Computed values

diffusion of the pair of substitutional Mg and a vacancy on Al sites along the (211) twin boundary in θ-CuAl2 by DFT (PBEsol) (remark: not checked against measurements; a lower path may exist) -> activation energy for migration along [01-1] 1.08 eV, E$_m$ (in-plane, ⊥ [01-1]) 1.08 eV, migration barrier along the easiest direction, referenced to bulk 0.10 eV, migration barrier in the easiest direction minus the bulk's, plus the segregation energy -0.37 eV
gas-phase reaction SiHCl$_3$ + HBr → SiHBrCl$_2$ + HCl by transition-state theory with Eckart tunneling on ωB97M-V//ωB97X-D3(BJ) (remark: this method missed its lab check on rates) -> log10 k$_{HPL}$ at 100 °C (k in cm³/molecule/s) -35.2, log10 k$_{HPL}$ at 200 °C (k in cm³/molecule/s) -30.4, log10 k$_{HPL}$ at 300 °C (k in cm³/molecule/s) -27.3, log10 k$_{HPL}$ at 400 °C (k in cm³/molecule/s) -25.1
one H atom on free-standing monolayer h-BN with a 21.8° tilt grain boundary of pentagons and heptagons containing B–B bonds, where it lands from below, the relaxed defect's two sides differing and one being called the upper by HSE06-D3(BJ) on r2SCAN+rVV10 geometries (remark: the gap may be that of the cell's other boundary) -> calculated E$_{LUMO}$ − E$_{HOMO}$ at Γ (96 sheet atoms per periodic cell) 2.25 eV
product complex of the gas-phase ligand exchange Cu(iPr-amd) + SiH2Cl2 → CuH + SiHCl2N(C(CH3)(NCH(CH3)2))(CH(CH3)2), singlet; iPr-amd: N,N'-diisopropylacetamidinate by ωB97X-D3(BJ) -> S − ΣS(free reactants) at 298 K, 1 bar -185.2 J/(mol K), Hirshfeld charge of the first reactant fragment 0.20 e